Simulation summary

bare Si(100) slab with p(2×2) dimer buckling, C atom (bonded to H and 2 C; one of 3 alike) of intact adsorbed pyridine, coverage 0.85 per nm² / HSE06 ΔSCF on r2SCAN+rVV10 geometries (remark: not checked against measurements; less sure, as electrons probably drifted into a level that the hole pulls down) / core-level C 1s binding-energy shift (relative to C bonded to H and 2 C in gaseous pyridine, 1.39 and 1.39 Å from its heavy neighbours) -0.07 eV
uncovered (0001) face of ruthenium, C atom (in C4H10AlO; bonded to 3 H and Al) of reacted AlMe2(OiPr) (split into C4H10AlO (on Ru) and CH3 (on Ru)), coverage 0.99 per nm² / RPBE ΔSCF on r2SCAN+rVV10 geometries (remark: not checked against measurements; other products may be lower) / C 1s XPS chemical shift from C bound to 3 H and one Al in gas-phase (CH3)2AlOCH(CH3)2, with the work function of the surface before adsorption added -1.32 eV
bare alpha-Al2O3 (0001), C atom (bonded to H and 2 C) of intact adsorbed pyrrole, coverage 0.73 per nm² / PBEsol ΔSCF on r2SCAN+rVV10 geometries (remark: not checked against measurements) / core-level C 1s binding-energy shift (relative to C bonded to H and 2 C in gaseous pyrrole) 0.08 eV
α-cristobalite SiO2(101) with 4.9 Q³ silanols/nm², C atom (in C8H20MoN3; bonded to N and 3 C; one of 2 alike) of the adsorbed product of the step O-Mo(NtBu)2(NMe2)* + NH3 → O-Mo(NtBu)2(NH2)* + HNMe2 (earlier: Mo(NtBu)2(NMe2)2 binds at O-H and loses NMe2 as HNMe2), coverage 0.61 per nm² / PBEsol ΔSCF on r2SCAN+rVV10 geometries (remark: not checked against measurements; the product may have lower forms) / core-level C 1s binding-energy shift (relative to C bonded to N and 3 C in gaseous Mo(NtBu)2(NMe2)2) 0.44 eV
amorphous Si3N4 surface with 4.3 NH2 and 4.3 NH groups per nm², C atom (bonded to 3 H and Al; one of 2 alike) of intact adsorbed AlMe2Cl, coverage 0.86 per nm² / PBEsol ΔSCF on r2SCAN+rVV10 geometries (remark: not checked against measurements; one small patch, and a learned potential made the glass; the surface is metastable, as it has a lower form) / C 1s core-level shift (CLS) referenced to C coordinated by 3 H and Al in the free AlMe2Cl molecule -2.84 eV
amorphous HfO2 with 6.7 OH per nm², C atom (bonded to N and 2 C; one of 2 alike) of intact adsorbed benzotriazole, coverage 0.84 per nm² / HSE06 ΔSCF on r2SCAN+rVV10 geometries (remark: not checked against measurements; one small patch, and a learned potential made the glass) / core-level C 1s binding-energy shift (relative to C bonded to N and 2 C in gaseous benzotriazole, 1.38, 1.40 and 1.41 Å from its heavy neighbours) -0.51 eV
bare Mo(110), C atom (in CH3Ga; bonded to 3 H and Ga) of reacted GaMe3 (split into CH3Ga (on Mo) and 2 × CH3 (on Mo)), coverage 0.89 per nm² / RPBE ΔSCF on r2SCAN+rVV10 geometries (remark: not checked against measurements; other products may be lower) / C 1s CLS (ref.: C bonded to 3 H and Ga in GaMe3 gas, WF of adsorbate-free surface added) -1.41 eV
Ir(111), with a quarter layer of O in fcc hollows (2×2), C atom (in C4F5; bonded to F and 2 C, and to Ir of the surface; one of 2 alike) of reacted hexafluorobutadiene (split into F (on Ir) and C4F5 (on Ir and O)), coverage 0.98 per nm² / r2SCAN ΔSCF on r2SCAN+rVV10 geometries (remark: not checked against measurements; other products may be lower) / core-level C 1s binding-energy shift (relative to C bonded to 2 C and F in gaseous C4F6, after adding the adsorbate-free surface's work function) -2.89 eV / initial-state part of the C 1s shift (relative to C bonded to 2 C and F in gaseous C4F6, after adding the adsorbate-free surface's work function) 0.58 eV / final-state (screening) part of the C 1s shift (relative to C bonded to 2 C and F in gaseous C4F6, after adding the adsorbate-free surface's work function) -3.47 eV
clean RuAl(110) surface, C atom (bonded to H, 2 C and Ru, and to Ru of the surface) of intact adsorbed Ru(EtCp)2, coverage 1.00 per nm² / r2SCAN ΔSCF on r2SCAN+rVV10 geometries (remark: not checked against measurements; partly dissociated, with a bond stretched by over 18%; at best metastable, as a reacted form is lower) / C 1s binding energy shift relative to C bonded to H, 2 C and Ru in gas-phase Ru(EtCp)2 (1.43, 1.43 and 2.18 Å from its heavy neighbors), with the adsorbate-free surface's work function added -0.26 eV / initial-state part of the C 1s shift (relative to C bonded to H, 2 C and Ru in gaseous Ru(EtCp)2, 1.43, 1.43 and 2.18 Å from its heavy neighbours, after adding the adsorbate-free surface's work function) 2.19 eV / final-state (screening) part of the C 1s shift (relative to C bonded to H, 2 C and Ru in gaseous Ru(EtCp)2, 1.43, 1.43 and 2.18 Å from its heavy neighbours, after adding the adsorbate-free surface's work function) -2.45 eV
NiSi(010) (clean surface, Pnma indexing, b = shortest axis), C atom (bonded to H, 2 C and Co; one of 2 alike) of intact adsorbed CoCp(CO)2, coverage 0.89 per nm² / PBEsol ΔSCF on r2SCAN+rVV10 geometries (remark: not checked against measurements; the thin slab distorts; the surface is metastable, as it has a lower form; partly dissociated, with a bond stretched by over 18%; a bond of the surface opens) / core-level C 1s binding-energy shift (relative to C bonded to H, 2 C and Co in gaseous CoCp(CO)2, after adding the adsorbate-free surface's work function) -2.10 eV
OH-terminated amorphous InGaZnO4 (6.9 OH nm⁻²), C atom (in C6H18HfN3; bonded to 3 H and N; C-N 1.47 Å) of the adsorbed product of the step O-H* + Hf(NMe2)4 → O-Hf(NMe2)3* + HNMe2, coverage 0.86 per nm² / r2SCAN ΔSCF on r2SCAN+rVV10 geometries (remark: not checked against measurements; one small patch, and a learned potential made the glass; the surface is metastable, as it has a lower form; the product may have lower forms) / core-level shift (CLS) of C 1s referenced to the C atom with 3 H and one N as nearest neighbors in an isolated Hf(NMe2)4 molecule -0.20 eV / initial-state contribution to ΔCEBE(C 1s) w.r.t. C bonded to 3 H and N in an isolated Hf(NMe2)4 molecule 0.69 eV / C 1s BE shift, final-state part (ref. C bonded to 3 H and N in TDMAH gas) -0.89 eV